Computed values

We ran r2SCAN on the (001) surface of diamond-cubic Ge [Fd-3m] (14.4 Å film, hydrogen-capped) (remark: doubtful: it includes the strain energy of another functional's geometry) and found that its surface energy referenced to the bulk and molecular H2 is 0.626 J/m².